Simulation summary

Formula & Case & Functional & Remark & Activation barrier relative to the adsorbed state [eV] & Saddle-point energy relative to the isolated reactants [eV] \\
\hline
a-HfO$_{2}$ (6.7 OH/nm²) & reaction CHO2* + H2O → HCOOH + OH* at a full inhibitor layer of HCOOH (bound by HCOOH + OH* → CHO2* + H2O; 6.7 per nm²), A = 1.19 nm² per cell & optB88-vdW//r2SCAN+rVV10 & r2SCAN+rVV10 missed its lab check on layers' densities and losses; a higher saddle may lie on the way; an unconfirmed saddle; one patch of a glass that a learned potential made & 1.24 & 0.55 \\